Simulation summary

GGA-PBE run on half-Heusler TiNiSn (F-43m) finished: G_Hill = 67.99 GPa, E_VRH = 172.6 GPa, c11 = 220.4 GPa, c12 = 76.88 GPa, c44 = 65.59 GPa; vs experiment: shear modulus 67.5 GPa (half-Heusler, isotropic polycrystal, printed as c44, RUS), Young's modulus 171.6 GPa (half-Heusler, polycrystal, RUS)
SevenNet-l3i5 (machine-learned potential) run on AlNbCo6 (P4/mmm) finished: G_Hill = 68.06 GPa, E_VRH = 182.7 GPa, c11 = 240.5 GPa, c12 = 157.3 GPa, c13 = 174.7 GPa, c33 = 243.1 GPa
PET-MAD-S 1.6 (machine-learned potential) run on Sn4Ge4SeTe7 (Cm) finished: G_Hill = 16.35 GPa, E_VRH = 40.48 GPa, Voigt-Reuss-Hill Poisson ratio ν_VRH = 0.238, vL (polycrystal) = 2.834 km s⁻¹, vt (polycrystal) = 1.661 km s⁻¹, Debye temperature derived from elastic moduli = 175.6 K
PET-OMat-S+D3(BJ) (machine-learned potential) run on ZrHf2S4Se2 (P3m1) finished: G_Hill = 28.14 GPa, E_VRH = 68.74 GPa, c11 = 129.3 GPa, c12 = 29.86 GPa, c13 = 11.04 GPa, c33 = 51.06 GPa
GGA-PBE run on MgHg2SeTe2 (P3m1), on the lattice of MgCd2SeTe2 finished: G_Hill = 12.37 GPa, E_VRH = 33.58 GPa, c11 = 59.31 GPa, c12 = 31.55 GPa, c13 = 26.64 GPa, c33 = 63.54 GPa
GGA-PBE run on In3PSb2 (I-4m2) finished: G_Hill = 21.75 GPa, E_VRH = 55.73 GPa, c11 = 75.93 GPa, c12 = 19.43 GPa, c13 = 32.26 GPa, c33 = 61.90 GPa
PET-OMat-S (machine-learned potential) run on ScBiTi2O6 (R3) finished: G_Hill = 51.23 GPa, E_VRH = 138.1 GPa, c11 = 267.0 GPa, c12 = 150.8 GPa, c13 = 119.9 GPa, c33 = 145.2 GPa
PET-OMAD-S (machine-learned potential) run on InBAlAs3 (Imm2) finished: G_Hill = 36.35 GPa, E_VRH = 94.04 GPa
SevenNet-0 (machine-learned potential) run on Mg2TiSiO6 (R-3), R-3 order with 100% unlike pairs finished: G_Hill = 75.42 GPa, E_VRH = 197.0 GPa, maximum zone-centre phonon frequency ω_max of the modelled cell = 807.3 cm-1, total-energy difference E − E(ordered R3) = 6.640 meV/atom, Voigt-Reuss-Hill Poisson ratio ν_VRH = 0.306, vL (polycrystal) = 8.506 km s⁻¹
MACE-MPA-0 (machine-learned potential) run on CoMnSb (I-4m2) (remark: not the ground state) finished: G_Hill = 59.21 GPa, E_VRH = 151.8 GPa, maximum zone-centre phonon frequency ω_max of the modelled cell = 224.0 cm-1, Voigt-Reuss-Hill Poisson ratio ν_VRH = 0.282, vL (polycrystal) = 5.014 km s⁻¹, vt (polycrystal) = 2.763 km s⁻¹
r2SCAN+rVV10 run on WMoS2Te2 (P-6m2) finished: G_Hill = 33.84 GPa, E_VRH = 82.78 GPa, c11 = 176.3 GPa, c12 = 55.49 GPa, c13 = 10.77 GPa, c33 = 47.62 GPa
SevenNet-l3i5 (machine-learned potential) run on monoclinic nickel diphosphide finished: G_Hill = 48.32 GPa, E_VRH = 128.5 GPa, Voigt-Reuss-Hill Poisson ratio ν_VRH = 0.329, vL (polycrystal) = 6.487 km s⁻¹, vt (polycrystal) = 3.273 km s⁻¹, Debye temperature derived from elastic moduli = 445.0 K
GGA-PBE run on CaMgAsI (Pmm2) finished: G_Hill = 4.55 GPa, E_VRH = 12.83 GPa, Voigt-Reuss-Hill Poisson ratio ν_VRH = 0.409, vL (polycrystal) = 3.167 km s⁻¹, vt (polycrystal) = 1.240 km s⁻¹
PET-MAD-S 1.6 (machine-learned potential) run on LaPd3Se4 (Pm-3n) finished: G_Hill = 28.90 GPa, E_VRH = 78.86 GPa, c11 = 143.3 GPa, c12 = 73.60 GPa, c44 = 25.51 GPa, Voigt-Reuss-Hill Poisson ratio ν_VRH = 0.364
SevenNet-l3i5 (machine-learned potential) run on Bi3Sb5 (Cm), Cm order with 58% unlike pairs finished: G_Hill = 12.85 GPa, E_VRH = 34.71 GPa, total-energy difference E − E(ordered R3m) = 1.030 meV/atom
PET-OMat-S (machine-learned potential) run on K2OsMoO6 (P4/mmm) finished: G_Hill = 105.9 GPa, E_VRH = 264.3 GPa, c11 = 352.7 GPa, c12 = 94.37 GPa, c13 = 74.94 GPa, c33 = 375.4 GPa